Calculated properties

scrutinyite (O2Pb), point defect Fe_Pb, 1 in 8
functional: DFT (PBEsol)
remark: doubtful
substitutional energy: -0.42 eV

L12 AuCu3, point defect Mg_Cu, 1 in 24
functional: r²SCAN+rVV10
substitutional energy: -0.53 eV

tetragonal Br2F4Rb2Se (No. 139), point defect Ba_Rb, 1 in 8
functional: r2SCAN meta-GGA
substitutional energy: -2.45 eV

monoclinic As2Ga4PSb (No. 6), point defect Se_As (site 1 of 2), 1 in 8
functional: optB88-vdW
remark: doubtful: it includes the strain energy of another functional's geometry
substitutional energy: -0.15 eV

monoclinic Cd3S3Te2Zn2 (No. 8), point defect Al_Cd (site 2 of 3), 1 in 9
functional: r²SCAN-L
remark: doubtful: it includes the strain energy of another functional's geometry
substitutional energy: 0.57 eV

monoclinic AgCo3Cu2 (No. 8), point defect Rh_Co (next to 4 Ag, 5 Co and 3 Cu), 1 in 18
functional: DFT (PBEsol)
substitutional energy: -0.09 eV

tetradymite-type Sb2SeTe2 (No. 166), point defect Bi_Se, 1 in 7
functional: optB88-vdW
substitutional energy: 1.58 eV

triclinic BaIrO5 (No. 2), point defect Ru_Ir, 1 in 4
functional: DFT (PBEsol)
substitutional energy: -0.87 eV

WMo7 (R-3m), Nb substituting for Mo (site 1 of 3), 1 in 28
functional: HSE06 hybrid DFT
remark: doubtful: it includes the strain energy of another functional's geometry
substitutional energy: -0.43 eV

monoclinic Bi6LaY5 (No. 12), point defect Te_Bi (site 2 of 2), 1 in 18
functional: DFT (PBEsol)
substitutional energy: -1.13 eV

cubic CMg2Rh6 (No. 225), point defect Ge_C, 1 in 4
functional: r²SCAN+SOC
substitutional energy: 1.60 eV

tetragonal AlGa2 (No. 123), point defect In_Ga, 1 in 36
functional: MACE-MPA-0 (machine-learned potential)
substitutional energy: 0.26 eV

rhombohedral Ga2NP (No. 160), point defect Si_Ga (next to 4 N), 1 in 16
functional: SevenNet-l3i5 (machine-learned potential)
substitutional energy: -0.64 eV

rhombohedral Ba4IrO6 (No. 167), point defect Cs_Ba (8-fold site), 1 in 16
functional: r²SCAN+rVV10
remark: doubtful: it includes the strain energy of another functional's geometry
substitutional energy: 2.95 eV

tetragonal MgRh5Y4 (No. 123), point defect Hf_Y (14-fold site), 1 in 16
functional: DFT (PBEsol)
substitutional energy: -0.34 eV

cubic Ba2FeO6Ta (No. 225), point defect Mn_Fe, 1 in 4
functional: r2SCAN meta-GGA
remark: not the ground state
substitutional energy: -0.89 eV

monoclinic Ag8Sn3 (No. 12), point defect Al_Sn (next to 11 Ag and 1 Sn), 1 in 9
functional: HSE06 hybrid DFT
remark: doubtful: it includes the strain energy of another functional's geometry
substitutional energy: -0.10 eV

rhombohedral Cl12Sc7 (No. 148), point defect Al_Sc (6-fold site), 1 in 14
functional: vdW-DF-cx
substitutional energy: 3.23 eV

hexagonal MoS3SeW (No. 187), point defect Ti_W (site 2 of 2), 1 in 6
functional: HSE06+D3(BJ)
remark: doubtful: it includes the strain energy of another functional's geometry
substitutional energy: -0.46 eV

monoclinic AsAu2Ba4P (No. 10), point defect Te_P, 1 in 4
functional: r2SCAN meta-GGA
substitutional energy: -1.35 eV

tetragonal SScZr (No. 129), point defect Sb_Sc, 1 in 8
functional: DFT-LDA
remark: doubtful: it includes the strain energy of another functional's geometry
substitutional energy: 2.02 eV

tetragonal HfIr4TiZn2 (No. 123), point defect Zr_Ti, 1 in 4
functional: PET-OMat-S (machine-learned potential)
substitutional energy: 0.18 eV

monoclinic Ba4I2PbSe (No. 10), point defect Cl_I (site 1 of 2), 1 in 8
functional: DFT (PBEsol)
substitutional energy: -0.40 eV

triclinic Ag2AsCuO4 (No. 1), point defect Cl_O (site 3 of 4), 1 in 16
functional: HSE06 hybrid DFT
remark: doubtful: it includes the strain energy of another functional's geometry
substitutional energy: 0.74 eV

monoclinic C3Mo2Nb2 (No. 12), point defect Hf_Nb, 1 in 8
functional: MS-B86bl
remark: doubtful: it includes the strain energy of another functional's geometry
substitutional energy: -0.91 eV

hexagonal AgBa2LiP2 (No. 187), point defect Pd_Li, 1 in 4
functional: DFT (PBEsol)
substitutional energy: 0.30 eV

monoclinic La2O6TiZn (No. 14), point defect Se_O (site 3 of 3), 1 in 24
functional: r2SCAN meta-GGA
substitutional energy: 5.13 eV

monoclinic Cu2GeO4 (No. 15), point defect Ti_Ge, 1 in 4
functional: MS-PBEl
remark: doubtful: it includes the strain energy of another functional's geometry
substitutional energy: -4.05 eV

cubic AsCu3S4 (No. 215), point defect Si_As, 1 in 4
functional: r2SCAN meta-GGA
substitutional energy: -2.02 eV

triclinic O2Si (No. 2), point defect Pt_Si (site 1 of 2), 1 in 12
functional: MS0
remark: doubtful: it includes the strain energy of another functional's geometry
substitutional energy: 10.46 eV

monoclinic N8Sc5Y3 (No. 8), point defect C_N (site 4 of 8), 1 in 16
functional: r2SCAN meta-GGA
substitutional energy: 4.17 eV

chalcopyrite MgSiP2 (I-42d), Zr substituting for Mg, 1 in 10
functional: r²SCAN+rVV10
remark: doubtful: it includes the strain energy of another functional's geometry
substitutional energy: 1.39 eV